Calculated properties

Calculations on Se (P3<sub>1</sub>21, No. 152) (+1.5% [11-20]/[0001] shear strain) with rev-vdW-DF2 (remark: doubtful) yield a mean nearest-neighbor separation of 2.458 Å, a shortest Se–neighbor distance in the first coordination shell of 2.458 Å and a d<sub>max</sub> from Se to its first coordination shell of 2.459 Å. Calculations on MnIn (P6/mmm, No. 191) (+2% [11-20] uniaxial strain) with HSE12 yield a density of states within about 0.2 eV of the Fermi energy of 0.352 states/eV per atom, a spin polarization near E<sub>F</sub> of -13.37 %, a maximum local spin moment of 4.433 μB, a strain energy per atom of 1.239 meV atom⁻¹ and a uniaxial stress (tension positive) of 1.196 GPa. Calculations on P<sub>2</sub>Te<sub>5</sub> (Fdd2, No. 43) with GGA-PBEsol (remark: doubtful) yield a ⟨ε<sub>∞</sub>⟩ of 14.38 and a directionally averaged long-wavelength refractive index of 3.791. With r²SCAN+D4, we obtain for Bi4O7 (P-1) (+3% biaxial strain in the (100) plane, other dimensions held) a ⟨ε<sub>∞</sub>⟩ of 5.939 and a directionally averaged long-wavelength refractive index of 2.437. With AM05, we obtain for SrLaPd<sub>2</sub>Sb<sub>2</sub> (P-3m1, No. 164) an E<sub>f</sub> of -1.0 eV atom⁻¹. Calculations on beta-CuCNS (P6<sub>3</sub>mc, No. 186) (+0.5% (10-10) biaxial strain) with r²SCAN yield a strain energy per atom of 0.356 meV atom⁻¹ and an avg. in-plane stress (+ = tension) of 0.671 GPa. With r²SCAN+D4, we obtain for Cu<sub>2</sub>GaBTe<sub>4</sub> (I-4, No. 82) (+1% [100] uniaxial strain) a strain energy per atom of 0.476 meV atom⁻¹ and a uniaxial stress (tension positive) of 0.644 GPa. With HSE06, we obtain for VRh3 (Pm-3m) (-1.5% uniaxial strain along [111]) a lowest zone-centre optic mode frequency (negative when imaginary) of 118.1 cm^-1. With HSE06, we obtain for HfTaWMo (Cmm2, No. 35) an atomic volume of 17 Å³ per atom. With r²SCAN, we obtain for RaPbTeO<sub>6</sub> (P312, No. 149) an ε<sub>s</sub> of 11. With MS2, we obtain for HfIr<sub>3</sub> (Pm-3m, No. 221) a density of states within about 0.2 eV of the Fermi energy of 0.654 states/eV per atom and an average electron speed at the Fermi level of 5.097 10⁵ m/s. With r²SCAN+rVV10, we obtain for SnGe<sub>3</sub>O<sub>6</sub> (R3, No. 146) (pressure: 1.5 GPa) a lowest zone-centre optic mode frequency (negative when imaginary) of 132.9 cm^-1. Calculations on Hf<sub>2</sub>S (P6<sub>3</sub>/mmc, No. 194) ((0001) plane strained biaxially by +1.5%, remaining dimensions unchanged) with HSE06 yield a lowest zone-centre optic mode frequency (negative when imaginary) of 78.90 cm^-1. With GGA-PBEsol, we obtain for Cd3S2Se (Cmc21) a lowest zone-centre optic mode frequency (negative when imaginary) of 38.24 cm^-1, a directionally averaged lattice thermal conductivity κ<sub>L</sub> at 300 K of 7.868 W m-1 K-1 and a Tr(κ<sub>L</sub>)/3 at 300 K with zero isotopic mass variance of 8.064 W m-1 K-1. With HSE06, we obtain for Rb<sub>3</sub>TeF (Pm-3m, No. 221) ((001) plane strained biaxially by +3%, remaining dimensions unchanged) (remark: without LO-TO splitting) a highest optical phonon frequency at Γ of 176 cm^-1. Calculations on MgSO<sub>4</sub> (Pmn2<sub>1</sub>, No. 31) with GGA-PBEsol yield a Voigt–Reuss–Hill shear modulus of 46.37 GPa, an isotropic Young's modulus in the Voigt–Reuss–Hill (VRH) scheme of 116.2 GPa, an energy relative to the Cmcm phase of 28.26 meV atom⁻¹, a Voigt-Reuss-Hill Poisson ratio ν<sub>VRH</sub> of 0.253 and a polycrystalline P-wave velocity of 6.709 km/s. With HSE06, we obtain for TaAu<sub>2</sub> (P2<sub>1</sub>/m, No. 11) a calculated energy gap of 0.0 eV. Calculations on Hf<sub>2</sub>ZrS<sub>4</sub>Te<sub>2</sub> (P3m1, No. 156) with r²SCAN+rVV10 yield an E<sub>f</sub> of -1.6 eV atom⁻¹. With r²SCAN, we obtain for Zr<sub>2</sub>Cu<sub>2</sub>Ag<sub>2</sub>InAl (P-4m2, No. 115) (keeping the Zr<sub>2</sub>Pd<sub>2</sub>Ag<sub>2</sub>InAl lattice) a phonon-limited basal-plane resistivity at 300 K of 27.02 μΩ-cm, a c-axis electron-phonon resistivity at 300 K of 26.45 μΩ-cm, an electron-phonon coupling parameter of 0.460 and an electronic MFP λ<sub>e</sub> (T = 300 K) of 5.574 nm. With r²SCAN, we obtain for RbLa<sub>2</sub>TlSe<sub>4</sub> (P-6m2, No. 187) a calculated density of 5.494 g/cc, a mean nearest-neighbor separation of 3.133 Å, a cell length a of 4.432 Å, a unit-cell parameter c of 15.70 Å and a mean distance between the lanthanum site and the 6 closest atoms of 3.032 Å. Calculations on Y<sub>4</sub>PdZn<sub>2</sub>Al (R-3m, No. 166) with GGA-PBEsol yield an electron-phonon resistivity at 300 K of 45 μΩ-cm. Calculations on Heusler TiCo<sub>2</sub>Ge with MACE-MPA-0 (machine-learned potential) yield a lowest zone-centre optic mode frequency (negative when imaginary) of 185.4 cm^-1. Calculations on BaAg<sub>2</sub>Ga<sub>3</sub> (P6/mmm, No. 191) with GGA-PBEsol yield an elastic tensor component C<sub>44</sub> of 36.33 GPa, a free-carrier plasma energy averaged over all directions of 5.821 eV, a Drude plasma frequency for light polarized in the basal plane of 5.744 eV, an intraband plasma frequency ω<sub>p</sub> (E ∥ c) of 5.973 eV, a ρ × λ (directional average) of 13.01 10⁻¹⁶ Ω m² and an in-plane ρλ product of 13.04 10⁻¹⁶ Ω m². With r²SCAN+D3(BJ)-ATM+SOC, we obtain for BaMgIn<sub>3</sub> (I-4m2, No. 119) an atomic volume of 29 Å³ per atom. Calculations on GaP<sub>2</sub> (Pa-3, No. 205) with PET-OMat-S (machine-learned potential) yield an atomic volume of 18 Å³ per atom. With PET-OMat-S (machine-learned potential), we obtain for TaRuSb (F-43m) a directionally averaged lattice thermal conductivity κ<sub>L</sub> at 300 K of 14.65 W m-1 K-1 and a Tr(κ<sub>L</sub>)/3 at 300 K with zero isotopic mass variance of 14.83 W m-1 K-1. Calculations on Si4C3Ge (Pmm2) (at 3 GPa) with v2-sregTM yield a density of states within about 0.2 eV of the Fermi energy of 0.100 states/eV per atom. Calculations on MgTi<sub>2</sub>Pd<sub>3</sub> (P4/mmm, No. 123) with GGA-PBEsol yield an elastic tensor component C<sub>33</sub> of 207.1 GPa, an elastic tensor component C<sub>44</sub> of 79.06 GPa, a Voigt-Reuss-Hill Poisson ratio ν<sub>VRH</sub> of 0.327, a polycrystalline P-wave velocity of 5.178 km/s, a polycrystalline transverse sound velocity of 2.627 km/s and an elastic Debye temperature θ<sub>D</sub> of 353.9 K. With GGA-PBEsol, we obtain for Sr2CaSbBr3 (P4/mmm) a K<sub>0</sub> of 30 GPa. Calculations on Mg2AlB6 (R-3m) with PET-OMAD-S (machine-learned potential) yield a K<sub>0</sub> of 157 GPa. Calculations on Al2WO6 (P-31m) (at 10 GPa) with r²SCAN yield a lowest zone-centre optic mode frequency (negative when imaginary) of 276.6 cm^-1, a directionally averaged lattice thermal conductivity κ<sub>L</sub> at 300 K of 34.22 W m-1 K-1 and a lattice thermal conductivity parallel to c (300 K) of 38.06 W m-1 K-1. With r²SCAN, we obtain for SrAl<sub>2</sub>Te<sub>4</sub> (P4/nbm, No. 125) an ε<sub>s</sub> of 10.